DFT results

| Formula | System | Theory | Principal ¹³C hyperfine value (smallest in size) [MHz] | Principal ¹³C hyperfine value (middle in size) [MHz] | Principal ¹³C hyperfine value (largest in size) [MHz] | Core-polarization part of the isotropic ¹³C hyperfine coupling [MHz] |
|---|---|---|---|---|---|---|
| monoclinic hafnium oxide | C(O)–Ta(Hf), charge -2, spin 1/2, on the O site with 4 Hf at a mean 2.20 Å, about C1 symmetry, nucleus: C with 1 Ta at 2.03 Å and 3 Hf at 2.14 to 2.19 Å, part of the defect, 2.03 Å from the atom with the most spin | HSE06 | -7.92 | -14.8 | -17.8 | 1.49 |
| diamond (carbon) | B(C)–O(C), charge -2, spin 1/2, about C1 symmetry, nucleus: C with 4 C at 1.47 to 1.55 Å, 1.47 Å from the atom with the most spin, the higher in isotropic coupling's size of 2 such | HSE06 | -25.1 | -28.0 | -28.5 | 3.50 |
| 4H-silicon carbide | O(C)–Sc(Si), 4H polytype, charge 0, spin 1/2, on the hexagonal site of C and the quasi-cubic site of Si, about C1 symmetry, nucleus: C with 4 Si at 1.86 to 1.89 Å, 1.86 Å from the atom with the most spin, the lower in isotropic coupling's size of 2 such | HSE06 | 16.4 | 16.8 | 32.3 | -4.16 |